Simulation summary

According to r2SCAN, Zr₃Tc₂Al (P4/mmm, no. 123) has a shear modulus of 71 GPa and a Young modulus of 184 GPa.
At the r²SCAN+rVV10 level, K₃InSb₂ (Ibam, no. 72) shows a shear modulus of 7 GPa and a Young modulus of 18 GPa.
According to LDA, Zn₃WN₄ (Pmn2₁, no. 31) has a shear modulus of 66 GPa and a Young modulus of 176 GPa.
According to r²SCAN+D4, Ga₂SeS (Pnma, no. 62) has a shear modulus of 20 GPa and a Young modulus of 49 GPa.
According to r2SCAN, Hf₃TaN₄ (Pm3̄m, no. 221) has a shear modulus of 160 GPa and a Young modulus of 406 GPa.
According to r²SCAN+rVV10, 2H-LaBr₂ has a shear modulus of 12 GPa and a Young modulus of 30 GPa.
At the r²SCAN+rVV10 level, CuZn2(BC4N4)3(CN)4 (Cm) shows a shear modulus of 8 GPa and a Young modulus of 22 GPa.
At the r2SCAN level, TiGe₂O₆ (P4₂/mnm, no. 136) shows a shear modulus of 137 GPa and a Young modulus of 347 GPa.